Simulation summary

| compound | symmetry | system | theory | work function [eV] |
|---|---|---|---|---|
| NbRh2 | Cmmm | (010) surface, ending in Rh over Nb | DFT-r2SCAN | 4.74 |